## GaScN2 (space group P3m1, No. 156), at the lattice parameters of InGaN2
HSE06 results
computed band gap: 3.39 eV